Calculated properties

[scalar-relativistic CCSD(T)] isolated neutral Lu–Hg atom pair, lowest electronic state found, unrestricted calculation (remark: unlike r2SCAN's): Nα − Nβ at R = 1 Å = 1